## CsRbSnCl₆ (F-43m)
LDA (VWN) results
remark: doubtful: it includes the strain energy of another functional's geometry
Cs₂SnCl₆–Rb₂SnCl₆ mixing energy (Fm-3m endmembers as reference): 2.112 meV per atom